Calculated properties

Formula; Method; Remark; Result
a-HfSiO4 with a crystalline NbAlC2 overlayer, with 7 O/nm² at the interface; r2SCAN; a learned potential made the glass; Φm,vac (separated metal slab) 5.159 eV
SiO2(001) (I-42d) on Ga2AsP(001) [zincblende (100)]; r²SCAN+rVV10; -; "work of separation per unit area 0.76 J/m^2; shortest nearest-neighbour distance across the interface 1.83 Å; potential step due to the interface dipole 1.05 eV"
HfSiO4(101) on NiSi2(110); r²SCAN+rVV10; "an idealized interface; this method failed its lab check"; "inverse areal capacitance of the interface with ions free to relax 0.6 m²/F; interface contribution to EOT (relaxed ions) 0.2 Å"
TiAl3(101) on LaCuO2(01-12); r²SCAN+rVV10; this method failed a lab check: work of separation; work of separation per unit area 1.92 J/m^2
MgIr2/ZnO(000-1); r2SCAN; -; interfacial energy γ -0.07 J/m^2
ZrB2(0001) on Te2O5(001); r²SCAN+rVV10; this method failed a lab check: work of separation; work of separation per unit area 3.79 J/m^2
MoPt2Si3/O-terminated diamond(111); r²SCAN with HSE06 band edges; this method failed its lab check; "n-type barrier height 2.58 eV; p-type barrier height 2.71 eV"
Ta2N(10-10) on MgNb2O6(110); r²SCAN+rVV10; this method failed a lab check: work of separation; work of separation per unit area 2.52 J/m^2